DFT results

Crystal & Case & Theory & Remark & Result \\
\hline
solute Ni at the Σ9 (111)/(-1-15) asymmetric grain boundary ([1-10] tilt axis) in fcc copper & Cu substitutional site, 2.2 Å off the boundary plane, 1 solute/1.00 nm² & r²SCAN & this method missed its lab check & solute binding energy relative to a substitutional site in bulk Cu, negative if bound 0.00 eV \\
interfacial Ge in the Cu(111)/Ta-TaN(0001) coincidence interface (Ta-terminated TaN, WC structure type) & interfacial solute density of one atom per 0.66 nm², 4:3 surface cells in coincidence at 30°, TaN side strained by -0.6% and -0.6% & RPBE & not checked against measurements; an idealized interface, with no sites tried inside the TaN & energy change on moving the solute from a substitutional site in bulk Cu to the most stable segregation site -0.40 eV \\